| formula | system | theory | remark | principal ¹³C hyperfine coupling constant of smallest magnitude [MHz] | intermediate-magnitude principal value of the ¹³C hyperfine tensor [MHz] | largest-magnitude principal component of the carbon-13 HFC tensor [MHz] | core spin-polarisation contribution to the ¹³C Fermi contact term [MHz] |
|---|---|---|---|---|---|---|---|
| 4H-SiC | As_Si-Hᵢ associate, 4H polytype, charge +1, spin 1/2, on the quasi-cubic site of Si, about Cs symmetry, nucleus: C with 3 Si at 1.89 to 1.91 Å and 1 As at 1.92 Å, 1.92 Å from the atom with the most spin, mean of 2 alike | DFT-HSE06 | this charge is never the stable one | 8.49 | 8.81 | 27.1 | -5.63 |